{"compound": "Hf2CrN3(001) slab", "space_group": "I4/mmm, #139", "system": "6.6 Å film", "method": "HSE06", "remark": "doubtful: it includes the strain energy of another functional's geometry", "surface energy [J m⁻²]": 1.13}
{"compound": "Nb4WCr3N4", "space_group": "Amm2, #38", "system": "neutral Nb vacancy defect (v(Nb)) (site 2 of 3), 24-atom cell, from the pure elements", "method": "BEEF-vdW", "remark": "doubtful: it includes the strain energy of another functional's geometry", "defect formation energy [eV]": 2.88}